Calculated properties

cubic BaO3Ti, +2.4% (111) biaxial strain, out-of-plane dimension fixed / PBE+U / calculated smallest direct gap: 2.001 eV; vs observed: unstrained BaO3Ti (Pm-3m): band gap 3.41 eV (thermal gap from high-temperature equilibrium conductivity (above 600 C), conductivity minimum vs PO2)
Mo4S7Se (P3m1, no. 156), external pressure of 1 GPa / HSE06@PBE / calculated smallest direct gap: 1.927 eV
AlIn2N6Sc3 (P31m, no. 157) / DFT (LDA) / calculated smallest direct gap: 1.960 eV
Al2SSe (P-6m2, no. 187), +0.8% equibiaxial strain in (0001) / HSE06@PBE / calculated smallest direct gap: 3.096 eV
Al2Ga4P5Sb (Cm, no. 8), -0.8% equibiaxial strain in (010) / HSE06@PBE / calculated smallest direct gap: 1.438 eV
CdO7V2Zn (C2, no. 5), +2.25% equibiaxial strain in (001) / HSE03 / calculated smallest direct gap: 3.706 eV
chalcopyrite-type GeP2Zn / PBE+U / calculated smallest direct gap: 1.296 eV; vs observed: smallest direct gap 2.37 eV (chalcopyrite, 300 K, A transition, pseudodirect material)
BrCsI2Pb (P4/mmm, no. 123), external pressure of 2 GPa / HSE06@PBE / calculated smallest direct gap: 1.199 eV